Calculated properties

* Ta5Mo10ZnGe5C12 (space group P31m): r²SCAN shear modulus 116 GPa, Young's modulus 300 GPa
* K4Sc14S21 (space group C2/m): r²SCAN shear modulus 34 GPa, Young's modulus 85 GPa